DFT results

crystal & theory & remark & electron barrier [eV] & hole barrier [eV] \\
\hline
cubic NiAl (110)/cubic BaZrO3 (100) stack & r²SCAN+rVV10 with HSE06 band edges & this method failed a lab check: a barrier's change between two metals on one substrate & 1.16 & 3.52 \\